intermetallic Sr<sub>2</sub>Pd<sub>3</sub>Zn (space group P6<sub>3</sub>/mmc) / r²SCAN / Bader volume averaged over Sr sites 18.2 Å3 / Bader volume averaged over Pd sites 23.2 Å3 / Bader volume averaged over Zn sites 16.8 Å3
intermetallic HfTi<sub>4</sub>Mn<sub>5</sub> (space group P4/mmm) / r²SCAN / Bader volume averaged over Hf sites 17.0 Å3 / Bader volume averaged over Ti sites 11.0 Å3 / Bader volume averaged over Mn sites 17.8 Å3
aluminum titanium bromide Al<sub>2</sub>TiBr<sub>8</sub> (space group Pnnm) / r2SCAN+U+rVV10 / Bader volume averaged over Al sites 5.4 Å3 / Bader volume averaged over Ti sites 13.0 Å3 / Bader volume averaged over Br sites 38.8 Å3
intermetallic Cu<sub>2</sub>Al (space group Cmcm) / r²SCAN / Bader volume averaged over Cu sites 14.8 Å3 / Bader volume averaged over Al sites 7.5 Å3